r²SCAN gives VCrIr2(221) surface [P4/mmm] an E_vac − EF of 4.55 eV.
r²SCAN predicts that AgCdGaTe3 [Cm] has a r2SCAN high-frequency relative permittivity of 9.68.
GGA-PBEsol predicts that Tb2MgGe2(100) surface [P4/mbm] has an E_vac − EF of 3.87 eV.
HSE predicts that Ba3Rh(CN)3 [P6_3/m] has a theoretical smallest direct band-gap energy Eg,dir of 1.55 eV and a theoretical band gap including spin-orbit coupling of 0.97 eV.
HSE predicts that CaCd3O4 [Cmmm] has a cell volume per atom of 13.2 Å³/atom.
DD-RSH-CAM with spin-orbit coupling predicts that CsCd4As3 [P4/mmm] has a theoretical DD-RSH-CAM Eg(min. direct) − Eg(fundamental) of 0.00 eV.
r²SCAN predicts that Ba3La4O9 [R3] has a total magnetic moment per atom of 0.00 μ_B/atom.
HSE predicts that Mg2Mn2Nb2O9 [P-3c1] has a theoretical smallest direct band-gap energy Eg,dir of 3.80 eV.
r²SCAN predicts that Mn3Ni12As [Im-3m] has a total magnetic moment per atom of 1.12 μ_B/atom.
r²SCAN gives BaNdCuTe3(010) surface [Cmcm] a surface energy per unit area of 0.44 J m⁻².
HSEsol gives SrCd15Zn8Se16S8 [P1] a theoretical band gap including spin-orbit coupling of 1.91 eV, a mass per unit volume of 5.27 g/cm³ and an energy above the convex hull of competing phases of 42 meV atom⁻¹.
r²SCAN gives YNi3Ge2 [P6/mmm] a shear modulus of 71 GPa and an elastic modulus of 183 GPa.
r²SCAN gives MnGa2 [P-1] a mass per unit volume of 7.12 g/cm³, an energy above the convex hull of competing phases of 84 meV atom⁻¹, a cohesive energy (E_coh) of 3.07 eV atom⁻¹ and an electronic density of states at the Fermi level N(EF) of 0.46 per eV per atom.
GW (G0W0 from r2SCAN) gives Sr2Zr7O16 [R-3] (start: r²SCAN) a theoretical electronic band gap of 6.13 eV.
r2SCANh predicts that CrCd7Si8As4P12 [P1] has a total magnetic moment per atom of 0.00 μ_B/atom.
r²SCAN gives YCoNi [Imma] a mass per unit volume of 7.46 g/cm³, an energy above the convex hull of competing phases of 60 meV atom⁻¹, a cohesive energy (E_coh) of 4.71 eV atom⁻¹ and an electronic density of states at the Fermi level N(EF) of 0.71 per eV per atom.
r²SCAN gives Mn3Pd7 [C2/m] a formation energy from the elements of -0.41 eV atom⁻¹.
r²SCAN predicts that Fe5Ga3Ge2 [P2_1] has a formation energy from the elements of 0.02 eV atom⁻¹.
r²SCAN gives Ti3MoB4(012) surface [Pm] a r2SCAN E_ads(H2, molecular) of -0.62 eV.
r²SCAN gives TmOs2Si2(001) surface [I4/mmm] a surface energy per unit area of 1.72 J m⁻².
HSE06 with spin-orbit coupling where it matters, averaged at 300 K, over all directions predicts that tetraarsenic tetraselenide [P2_1/c] has a ⟨mh*⟩ (HSE06) of 1.26 m_e.
r²SCAN gives LiZr2N3 [Cmcm] a formation energy from the elements of -1.59 eV atom⁻¹.
r2SCAN+rVV10 gives HgIn4P4S [R3m] a shear modulus of 30 GPa and an elastic modulus of 78 GPa.
r²SCAN gives vanadyl phosphate [P4/nmm] a theoretical smallest direct band-gap energy Eg,dir of 2.00 eV.
HSE gives CuGaSeS [I2_12_12_1] a theoretical electronic band gap of 1.74 eV. Experimentally, CuGaSeS (I-42d) has an optical gap of 1.92 eV (temperature not clearly stated, probably 77 K, absorption).
PBEsol against the same mixture relaxed again gives Al5C3N [P6_3mc] (compare: mixture) a PBEsol energy relative to the mixture of competing phases of 50 meV atom⁻¹.
RPBE predicts that Pt2Al [Pnma] (remark: +1.16 eV on another face) has a difference in adsorption energy (H minus CO) calculated with the RPBE functional of 0.91 eV.
LDA gives Hf3Te4 [C2/m] a mass per unit volume of 9.98 g/cm³, an energy above the convex hull of competing phases of 25 meV atom⁻¹ and an electronic density of states at the Fermi level N(EF) of 0.46 per eV per atom.
r2SCAN+rVV10 predicts that AgCdInSe3(001) surface [Cm] has a surface energy per unit area of 0.50 J m⁻².
r2SCAN+U gives Ca2NiWO6(010) surface [P2_1/c] a surface energy per unit area of 1.17 J m⁻².
revTPSS gives Ta2V3Si [P63/mmc] a mass per unit volume of 10.47 g/cm³ and an electronic density of states at the Fermi level N(EF) of 0.89 per eV per atom.
HSE predicts that KCuTe2 [P4_2/ncm] has a theoretical electronic band gap of 1.17 eV.